We ran PET-OMat-S (machine-learned potential) on CdZnSSe [R3m, #160] and found that its mean atomic volume is 24.8 Å³/atom. We ran PET-MAD-S 1.6 (machine-learned potential) on Ag5Li3 [P4/mmm] and found that its mean atomic volume is 17.7 Å³/atom.